At the optB88-vdW level, WRe₃S₄Se₄ (P6̄m2, No. 187) (remark: doubtful: it includes the strain energy of another functional's geometry) shows a formation energy referenced to the P6̄m2 phases of WSSe and ReSSe of -11.28 meV/atom.